Calculated properties

Crystal & Space group & Case & Method & Remark & Surface energy σ [J/m2] & lab value \\
\hline
Hf2N2Po & P-3m1 & (0001) surface, another cut & r²SCAN+rVV10 & - & 1.2 & - \\
KTiO$_2$(10-14) slab & R-3m & - & DFT (PBE) & - & 0.2 & - \\
BaLa$_4$Y$_5$(0001) slab & P-6m2 & - & DFT (PBE) & - & 0.4 & - \\
ScOF(3 3 1) slab & Fddd & - & DFT (r2SCAN) & - & 0.8 & - \\
LuOF & F-43m & (211) surface & DFT (r2SCAN) & - & 1.2 & - \\
RhInSn(1 0 0) slab & I4/mmm & - & DFT (r2SCAN) & - & 1.0 & - \\
CsCu$_4$Sb$_2$(0001) slab & P6$_3$/mmc & a different cut & r²SCAN+rVV10 & - & 0.7 & - \\
CsSiHSe & P21/m & (110) surface & r²SCAN+rVV10 & perhaps lowered by a distortion & 0.3 & - \\
Y$_2$Sc$_2$Ru$_3$H$_2$(0 0 1) slab & I4/mmm & - & DFT (r2SCAN) & - & 0.6 & - \\
MgAu$_4$(3 0 1) slab & I4/m & - & DFT (r2SCAN) & - & 1.0 & - \\
LiBaPt(1 0 0) slab & Pnma & - & DFT (r2SCAN) & - & 0.7 & - \\
NaCoS2 & P-3m1 & (10-12) surface, no spin & r²SCAN+rVV10 & - & 0.8 & - \\
ordered Cs$_{0.5}$Li$_{1.5}$Pt$_3$(0001) slab & P-31m & a different cut & DFT (r2SCAN) & - & 0.6 & - \\
diamond cubic Si(2 1 1) slab & Fd-3m & - & DFT (r2SCAN) & - & 1.7 & Si (Fd-3m): surface energy = 1.24 J/m² (single crystal, solid-vapour) \\
Ta$_2$NbBi(0 0 1) slab & P4/nmm & - & r²SCAN+rVV10 & - & 0.3 & - \\
CsCl-type MgPd(2 1 1) slab & - & - & DFT (PBE) & - & 1.2 & - \\
Ba$_2$Ni$_2$Ga$_3$Ge(2 0 -1) slab & Cm & non-spin-polarized & DFT (r2SCAN) & - & 0.9 & - \\
CdBr(1 0 7) slab & I4/mmm & - & r²SCAN+rVV10 & perhaps lowered by a distortion & 0.3 & - \\
BaMo$_3$B$_3$(2 1 1) slab & Pm-3n & - & DFT (r2SCAN) & - & 1.2 & - \\
RbCu$_4$S$_4$(01-12) slab & P-3m1 & - & DFT (PBE) & - & 0.3 & - \\
Th2Ru2Al & Immm & (013) surface & DFT (r2SCAN) & - & 1.2 & - \\
BaAu5 & P6/mmm & (10-10) surface & DFT (r2SCAN) & - & 0.8 & - \\
SrPt$_3$(0001) slab & R-3m & - & DFT (r2SCAN) & - & 1.3 & - \\
CaAu & Pm-3m & (210) surface & DFT (PBE) & - & 0.8 & - \\